Calculated properties

With r2SCAN, we obtain for Hf3Pd4P3 [Pnma, #62] a Fermi-level DOS including spin-orbit effects of 0.44 per eV per atom.
Calculations on Co7Sn8 [P2/m, #10] with r2SCAN yield a Fermi-level DOS including spin-orbit effects of 0.37 per eV per atom.
Calculations on La2RhIrAs2O2 [P-4m2, #115] with r2SCAN yield a Fermi-level DOS including spin-orbit effects of 0.38 per eV per atom.
Calculations on Sc4CoPt2 [R-3m, #166] with r2SCAN yield a Fermi-level DOS including spin-orbit effects of 0.42 per eV per atom and a spin-orbit-corrected cohesive energy E_coh of 5.33 eV atom⁻¹.
Calculations on Sr7Au5 [C2/m, #12] with r2SCAN yield a Fermi-level DOS including spin-orbit effects of 0.39 per eV per atom.
Calculations on Y2RhAuIn4 [Amm2, #38] with r2SCAN yield a Fermi-level DOS including spin-orbit effects of 0.38 per eV per atom.
Calculations on NiIr2 [Immm, #71] with r2SCAN yield a Fermi-level DOS including spin-orbit effects of 1.03 per eV per atom and a spin-orbit-corrected cohesive energy E_coh of 5.80 eV atom⁻¹.
Calculations on BaAuSe3 [P2_1/m, #11] with r²SCAN+rVV10 yield a Fermi-level DOS including spin-orbit effects of 0.11 per eV per atom.